Calculated properties

Compound	Functional	Remark	Result
amorphous In59Hf30Sn11 oxide	r²SCAN+rVV10	a learned potential made the glass	cv (harmonic, 100 K) 0.146 J g⁻¹ K⁻¹; cv (harmonic, 150 K) 0.211 J g⁻¹ K⁻¹; cv (harmonic, 200 K) 0.262 J g⁻¹ K⁻¹; cv (harmonic, 250 K) 0.299 J g⁻¹ K⁻¹; cv (harmonic, 300 K) 0.326 J g⁻¹ K⁻¹; cv (harmonic, 400 K) 0.359 J g⁻¹ K⁻¹
amorphous (SiO2)0.559(CaO)0.324(B2O3)0.117	r²SCAN+rVV10	a learned potential made the glass	electronic dielectric constant 2.41; static permittivity εs 6.38